| Compound | Symmetry | Case | Theory | Remark | Result |
|---|---|---|---|---|---|
| diamond cubic Si | - | iron in an interstitial position next to a substitutional carbon atom (Fe<sub>i</sub>–C<sub>Si</sub>), net spin 3 μB at charge +1 and 2 μB at charge 0, in a metastable form at charge 0 | HSE06 | the pair isn't bound at some charges | (+/0) CTL above the VBM 1.02 eV; (+/0) CTL below the CBM 0.13 eV |
| CuAu-ordered GaAlAs<sub>2</sub> | - | cobalt in an interstitial position (Co<sub>i</sub>), an ordered alloy | G0W0 from r2SCAN + r2SCAN relaxation energies | a lower state may be missing; less sure for a partly filled d or f shell; a charge may not be stable; not converged with the cell's size; not checked against measurements | (0/-) CTL above the VBM 1.83 eV |
| MgAl<sub>2</sub>O<sub>4</sub> spinel | - | aluminum-site tungsten (W<sub>Al</sub>) | r2SCAN with HSE06 band edges | spin-orbit coupling matters here, and is left out; less sure for a partly filled d or f shell; an unsure finite-size correction; the host's gap may be too narrow | (3+/2+) CTL above the VBM 1.96 eV; (3+/2+) CTL below the CBM 5.23 eV |
| ZrSiO4 | I41/amd | vacancy of O, net spin 0 μB at charge +2 and 1 μB at charge +1 | DD-r2SCAN | one charge is never the lowest (negative U) | (2+/+) CTL above the VBM 4.32 eV; (2+/+) CTL below the CBM 3.36 eV |
| rutile SnO<sub>2</sub> | P4<sub>2</sub>/mnm | oxygen-site phosphorus (P<sub>O</sub>), net spin 0 μB at charge +7 and 1 μB at charge +6, in a metastable form at charge +6 | DD-r2SCAN | it has rearranged away from the named sites; one charge is never the lowest (negative U); an unsure charge correction | (7+/6+) CTL above the VBM 1.97 eV; (7+/6+) CTL below the CBM 2.02 eV |
| monoclinic HfO<sub>2</sub> | P2<sub>1</sub>/c | hafnium-site lanthanum next to oxygen-site carbon (La<sub>Hf</sub>–C<sub>O</sub>), on the O site with 3 Hf neighbours at a mean 2.08 Å, net spin 1 μB at charge +2 and 2 μB at charge +1, in a metastable form at charge +1 | DD-r2SCAN | it has rearranged away from the named sites; one charge is never the lowest (negative U) | (2+/+) CTL above the VBM 4.43 eV; (2+/+) CTL below the CBM 2.15 eV |
| wurtzite GaN | P6<sub>3</sub>mc | missing nitrogen atom next to gallium-site zinc (v<sub>N</sub>–Zn<sub>Ga</sub>), net spin 0 μB at charge +2 and 1 μB at charge +1 | HSE06 | one charge is never the lowest (negative U) | (2+/+) CTL above the VBM 0.98 eV; (2+/+) CTL below the CBM 2.23 eV |
| monoclinic ZrO<sub>2</sub> | P2<sub>1</sub>/c | hydrogen in an interstitial position next to zirconium-site scandium (H<sub>i</sub>–Sc<sub>Zr</sub>), in its lowest form at each charge | DD-r2SCAN | the pair may not be bound; not checked against measurements | (0/2-) CTL above the VBM 4.70 eV; shift per unit pressure of the (0/-2) defect level measured from the valence band edge, E<sub>T</sub> − E<sub>V</sub> 22 meV/GPa; pressure coefficient of E<sub>C</sub> − ε(0/-2) -20 meV/GPa |
| Ga<sub>3</sub>AlP<sub>4</sub> | P-43m | gallium-site sodium (Na<sub>Ga</sub>), an ordered alloy | DD-RSH-CAM | a charge may not be stable | (4+/0) CTL above the VBM 0.08 eV; (4+/0) CTL below the CBM 2.29 eV |
| 2H-AlN | - | aluminum-site beryllium (Be<sub>Al</sub>), net spin 1 μB at charge 0 and 0 μB at charge -1 | HISS | this method missed its lab check | (0/-) CTL above the VBM 1.52 eV; (0/-) CTL below the CBM 5.09 eV |
| rhombohedral LaAlO<sub>3</sub> | - | missing oxygen atom next to oxygen-site nitrogen (v<sub>O</sub>–N<sub>O</sub>), in its lowest form at each charge | HSE06 | its two charges lie on unlike sites or axes; not checked against measurements | (+/0) CTL above the VBM 3.74 eV |
| sinoite (Si<sub>2</sub>N<sub>2</sub>O) | - | nitrogen-site carbon next to nitrogen-site carbon (C<sub>N</sub>–C<sub>N</sub>), in its lowest form at each charge | DD-r2SCAN | not checked against measurements | (2+/0) CTL above the VBM 1.23 eV; shift per unit pressure of the (+2/0) defect level measured from the valence band edge, E<sub>T</sub> − E<sub>V</sub> 19 meV/GPa; pressure coefficient of E<sub>C</sub> − ε(+2/0) 45 meV/GPa |
| 4H-SiC | - | silicon-site magnesium next to carbon-site boron (Mg<sub>Si</sub>–B<sub>C</sub>), on the hexagonal site of C and the hexagonal site of Si, net spin 0 μB at charge +3 and 1 μB at charge +2, in a metastable form at charge +2 | HISS | it has rearranged away from the named sites; the same atoms are lower as another defect; one charge is never the lowest (negative U); this method missed its lab check | (3+/2+) CTL above the VBM 1.59 eV; (3+/2+) CTL below the CBM 2.09 eV |
| zircon-type HfSiO<sub>4</sub> | - | silicon-site iron (Fe<sub>Si</sub>) | HSE06 | less sure for a partly filled d or f shell; a charge may not be stable; the host's gap may be too narrow; this method missed its lab check | (2+/+) CTL above the VBM 0.10 eV; (2+/+) CTL below the CBM 7.15 eV |
| single-atom Al adsorbate on free-standing puckered SnS monolayer | - | - | r2SCAN+rVV10 with spin–orbit coupling | one charge is never the lowest in HSE06 (negative U); such values missed their lab check | (+/0) CTL above the VBM 1.31 eV; (+/0) CTL below the CBM 0.47 eV; ε(+1/0) vs. vacuum -3.65 eV; (0/-) CTL above the VBM 1.40 eV; (0/-) CTL below the CBM 0.39 eV; ε(0/-1) vs. vacuum -3.56 eV |
| cubic ZnS | - | zinc-site silver (Ag<sub>Zn</sub>), net spin 2 μB at charge +1 and 1 μB at charge 0 | HISS | this method missed its lab check | (+/0) CTL above the VBM 0.08 eV; (+/0) CTL below the CBM 3.84 eV |
| W on Te's site in free-standing monolayer 2H-MoTe2 | - | - | r2SCAN+rVV10 | such values missed their lab check | (2+/+) CTL above the VBM -0.44 eV; (2+/+) CTL below the CBM 1.61 eV; ε(+2/+1) vs. vacuum -5.51 eV; (+/0) CTL above the VBM 0.23 eV; (+/0) CTL below the CBM 0.94 eV; ε(+1/0) vs. vacuum -4.85 eV |
| wurtzite ZnO | P6<sub>3</sub>mc | zinc-site bismuth (Bi<sub>Zn</sub>), net spin 1 μB at charge +2 and 0 μB at charge +1 | HISS | this method missed its lab check | (2+/+) CTL above the VBM 0.83 eV; (2+/+) CTL below the CBM 2.63 eV |
| zinc-blende GaSb | F-43m | missing antimony atom (v<sub>Sb</sub>), net spin 0 μB at charge +1 and 1 μB at charge 0 | DD-r2SCAN | one charge is never the lowest (negative U) | (+/0) CTL above the VBM 0.39 eV; (+/0) CTL below the CBM 0.32 eV |
| α-quartz SiO2 | P3221 | Al on Si's site next to As on Si's site, in its lowest form at each charge | HSE06 | its two charges lie on unlike sites or axes; not checked against measurements | (+/0) CTL above the VBM 0.43 eV; shift per unit pressure of the (+1/0) defect level measured from the valence band edge, E<sub>T</sub> − E<sub>V</sub> 8 meV/GPa; pressure coefficient of E<sub>C</sub> − ε(+1/0) 97 meV/GPa |
| an extra Y atom in fluorosilicate glass (SiOF) with 7% F | - | mean over cells' lowest sites | r²SCAN | not checked against measurements; the glass is a bond-switching model; charge or spin leaves the guest in some cells | (+/0) CTL above the VBM 5.11 eV |
| trigonal YOF | - | yttrium-site bismuth (Bi<sub>Y</sub>) | r2SCAN with HSE06 band edges | spin-orbit coupling matters here, and is left out; the host's gap may be too narrow | (+/0) CTL above the VBM 1.33 eV; (+/0) CTL below the CBM 5.31 eV |
| tetragonal GeO<sub>2</sub> | - | germanium-site gallium next to germanium-site aluminum (Ga<sub>Ge</sub>–Al<sub>Ge</sub>), in its lowest form at each charge | HSE06 | the pair may not be bound; not checked against measurements | (-/2-) CTL above the VBM 0.85 eV; shift per unit pressure of the (-1/-2) defect level measured from the valence band edge, E<sub>T</sub> − E<sub>V</sub> 4 meV/GPa; pressure coefficient of E<sub>C</sub> − ε(-1/-2) 49 meV/GPa |
| InAl<sub>7</sub>N<sub>8</sub> | Cm | aluminum-site rhenium (Re<sub>Al</sub>), an ordered alloy, on the 4b site with 4 N neighbours at a mean 1.90 Å | DD-RSH-CAM | spin-orbit coupling matters here, and is left out; less sure for a partly filled d or f shell | (+/0) CTL above the VBM 3.64 eV; (+/0) CTL below the CBM 1.58 eV; (0/-) CTL above the VBM 4.13 eV; (0/-) CTL below the CBM 1.08 eV |
| sphalerite-type CdTe | - | cadmium-site lead (Pb<sub>Cd</sub>), net spin 0 μB at charge +2 and 1 μB at charge +1 | DD-r2SCAN | - | (2+/+) CTL above the VBM 0.11 eV; (2+/+) CTL below the CBM 1.69 eV |
| tetragonal MgF<sub>2</sub> | - | tungsten in an interstitial position (W<sub>i</sub>) | r2SCAN with HSE06 band edges | a lower state may be missing; spin-orbit coupling matters here, and is left out; less sure for a partly filled d or f shell; an unsure finite-size correction; the host's gap may be too narrow | (4+/3+) CTL above the VBM 2.31 eV; (4+/3+) CTL below the CBM 7.16 eV |
| an extra W atom in hydrogenated amorphous silicon nitride (SiN:H) with 20% H | - | mean over cells' lowest sites | PBEsol on r2SCAN geometries | not checked against measurements; the glass is a bond-switching model | (+/0) CTL above the VBM 1.42 eV |
| tetragonal SrTiO<sub>3</sub> | - | titanium-site cadmium (Cd<sub>Ti</sub>), net spin 1 μB at charge -1 and 0 μB at charge -2 | HISS | one charge is never the lowest (negative U); depends on the cell's size; the host itself traps this carrier about as well; may include a distortion of the host itself; this method missed its lab check | (-/2-) CTL above the VBM 0.80 eV; (-/2-) CTL below the CBM 3.26 eV |
| alpha-Al<sub>2</sub>O<sub>3</sub> | R-3c | aluminum-site arsenic (As<sub>Al</sub>), net spin 1 μB at charge -3 and 0 μB at charge -4, in a metastable form at charge -3 | DD-r2SCAN | one charge is never the lowest (negative U); an unsure charge correction | (3-/4-) CTL above the VBM 7.70 eV; (3-/4-) CTL below the CBM 2.44 eV |
| hexagonal La<sub>2</sub>O<sub>3</sub> | - | lanthanum-site zirconium next to lanthanum-site hafnium (Zr<sub>La</sub>–Hf<sub>La</sub>), in its lowest form at each charge | r²SCAN | not checked against measurements | (2+/0) CTL above the VBM 3.78 eV; shift per unit pressure of the (+2/0) defect level measured from the valence band edge, E<sub>T</sub> − E<sub>V</sub> 8 meV/GPa; pressure coefficient of E<sub>C</sub> − ε(+2/0) -6 meV/GPa |
| 1T-HfS<sub>2</sub> | P-3m1 | platinum in an interstitial position (Pt<sub>i</sub>) | G0W0 from r2SCAN + r2SCAN+rVV10 relaxation energies | a lower state may be missing; spin-orbit coupling matters here, and is left out; less sure for a partly filled d or f shell; not converged with the cell's size; not checked against measurements | (2+/0) CTL above the VBM 0.75 eV |
| Si on S's site in free-standing monolayer 1T-ZrS2 | - | - | r2SCAN+rVV10 | one charge is never the lowest in HSE06 (negative U); such values missed their lab check | (-/2-) CTL above the VBM 1.61 eV; (-/2-) CTL below the CBM -0.08 eV; ε(-1/-2) vs. vacuum -5.19 eV |